First-principles data

At the HSE06 on r²SCAN geometries level, an O atom (bonded to 2 In, 1 Ga and 1 Zn at 1.92 to 2.28 Å) in amorphous In-Ga-Zn oxide (In:Ga:Zn = 5:1:3) (defect-free, quenched sample 1) (remark: such values missed their lab check; a learned potential made the glass) shows a C_Q(¹⁷O) of -1.91 MHz.

According to r2SCAN, Nb on Bi's site in Aurivillius-phase SrBi2Ta2O9 (Cmc21) has a QTAIM charge of the Nb atom with the defect in the +2 charge state of 2.81 e.

At the rev-vdW-DF2//r²SCAN+rVV10 level, the etch step (*C)2SiH2 + H(g) → (*C)SiH3 + *C• (H• breaking the Si-C back bond, from the Si side; once the site has reacted with 1 H2) on 4H-SiC(0001):H (1 H per top Si) (cell area 0.98 nm²) (remark: r2SCAN+rVV10 missed its lab check on barriers; a lower path may exist; on the hexagonally stacked one of this polytype's two terraces; semilocal DFT tends to lower or remove radicals' barriers) shows an activation energy from the adsorbed state of 0.07 eV, a ΔE<sub>TS</sub> vs. isolated reactants of -0.02 eV and an overall E<sub>a</sub> (max. rise from any state to a later state) of 0.07 eV.

At the r²SCAN ΔSCF level, Al on Ge's site next to N on Ge's site in diamond-cubic Ge (Fd-3m) (at the measured lattice, charge 0, atom: Ge with 3 Ge at 2.44 to 2.48 Å and 1 Al at 2.51 Å, 2.5 Å from the defect) (remark: such values missed their lab check; one k-point can split like atoms by about 0.3 eV) shows a Ge 2p binding energy shift with respect to the pristine bulk of -0.38 eV, an initial-state contribution to the Ge 2p core-level shift relative to the perfect crystal of -0.38 eV and a screening contribution to the Ge 2p binding-energy shift with respect to the pristine crystal of 0.00 eV.

According to r²SCAN+rVV10, a free-standing (001) film of 6 cation layers cut from polar orthorhombic (Pca21) Hf0.5Zr0.5O2 (polar axis c, Hf and Zr in alternate planes, 1×2 cell, with 2 × (OH⁻ added on the positive face and H⁺ added on the negative face), doped with 2 La for Hf and 1 O vacancy per 53 Å² cell, dopants in the middle layers) (remark: not checked against measurements; the doped film is only metastable; sensitive to the arrangement of H; the k-mesh can miss a band edge) has an IP of the P+ surface of 6.77 eV, an ionization potential of the negatively polarized surface of 5.90 eV, an electron affinity χ of the positively poled surface of 2.69 eV, an E<sub>ea</sub> (negatively polarised face) of 1.82 eV and a computed band-gap energy (counting any surface states) of 4.08 eV.

According to r2SCAN, wurtzite-phase ZnO in which selenium occupies 8.33% of the anion positions (unstrained Zn<sub>48</sub>O<sub>44</sub>Se<sub>4</sub> supercell) (remark: the same calculation in r2SCAN+rVV10 missed its lab check) has an in-plane optical dielectric constant (perpendicular to c) of 4.62 and an ε<sub>zz</sub>^∞ (z ∥ c) of 4.83.

According to detailed balance with unit sticking on optB88-vdW//rev-vdW-DF2, SiI<sub>2</sub> adsorbed on Si-terminated t-MoSi<sub>2</sub>(112) (remark: the same calculation in rev-vdW-DF2 missed its lab check on binding energies; a pose with a barely broken bond is lower; some starts fell apart, so it may be short-lived) has a log10 of the rate constant for desorption in s⁻¹ at 200 °C of -6.8, a log10 of the rate constant for desorption in s⁻¹ at 300 °C of -2.6 and a log10 of the rate constant for desorption in s⁻¹ at 400 °C of 0.3.

At the DD-RSH-CAM level, Zn<sub>Ge</sub> in zinc blende GeSi shows a nearest-neighbour Zn–Si distance, charge state 0 of 2.34 Å, a Δr(Zn) from the lattice site, q = 0 of 0.03 Å, a nearest-neighbour Zn–Si distance, charge state -1 of 2.34 Å, a Δr(Zn) from the lattice site, q = -1 of 0.01 Å, a nearest-neighbour Zn–Si distance, charge state -2 of 2.34 Å and a Δr(Zn) from the lattice site, q = -2 of 0.04 Å.